First-principles data

compound	case	functional	remark	result
hydroxylated α-cristobalite SiO₂(101) (single silanols, 4.9 OH/nm²)	reaction O-H* + O-SiH3* → (O)2SiH2* + H2 (later ligand exchange; following O-H* + SiH3(NiPr2) → O-SiH3* + HNiPr2; the grafted Si is bonded to one O of the surface), simulation box cross-sectional area: 1.63 nm2	transition-state theory on HSE06-D3(BJ)//r²SCAN+rVV10 with a ωB97M-V cluster correction	r2SCAN+rVV10 missed its lab check on barriers	decadic logarithm of the unimolecular rate constant in s⁻¹ for barrier crossing at 100 °C -12.2; decadic logarithm of the unimolecular rate constant in s⁻¹ for barrier crossing at 200 °C -7.3; decadic logarithm of the unimolecular rate constant in s⁻¹ for barrier crossing at 300 °C -4.0; decadic logarithm of the unimolecular rate constant in s⁻¹ for barrier crossing at 400 °C -1.8
amorphous Si2N2O	reaction Si-O + H2S → Si-SH + H-O of one molecule with one Si-O bond, at one 1.64 Å bond picked as typical, with the attacked Si bonded to 1 O and 3 N, and the leaving O to 2 Si at an angle of 114° to the bond	PBE0-D3(BJ) on r²SCAN+rVV10 geometries	barely checked against measurements; a learned potential made the glass; probably about 0.2 eV too low, to judge by coupled cluster on molecules; the highest of 2 saddles; the attacked bond doesn't fully break	TS energy (relative to the isolated molecule and bare glass) 3.25 eV